HSE06 on r2SCAN geometries run on amorphous InGaZnO4 of low density (5.24 g/cm³), H atom (neighbours In at 2.29 Å (which has 5 O); nearest O at 2.36 and 2.42 Å) with the most spin in its sphere at interstitial H (charge 0; as H on metal; nearest metals In at 2.3 Å, Ga at 3.1 Å, In at 3.1 Å, Zn at 3.2 Å and In at 3.2 Å) (remark: a learned potential made the glass; this form is never the stable one in HSE06) finished: s-channel spin population in the atom's projector augmented-wave sphere = 0.333 electrons